Computed values

With PBEsol+SOC, we obtain for LaLuMn2Al6 (space group No. 225) a density of states within about 0.2 eV of the Fermi level of 0.378 states/eV per atom. With DFT-LDA, we obtain for Ta2NbN3 (space group No. 174) (+1.5% biaxial strain in the (0001) plane) a density of states within about 0.2 eV of the Fermi level of 0.119 states/eV per atom. With vdW-DF-cx, we obtain for WTi2Mo2C5 (space group No. 160) a density of states within about 0.2 eV of the Fermi level of 0.483 states/eV per atom. With r2SCAN meta-GGA, we obtain for Au2In2S3Te (space group C2) an elastic Debye temperature of 152.2 K.